Computed values

Calculations on a Cu-on-B substitution in c-BN with DFT-HSE06 yield a d_min(Cu–N), q = -2 of 1.83 Å and a Cu dopant offset from the lattice site at q = -2 of 0.01 Å.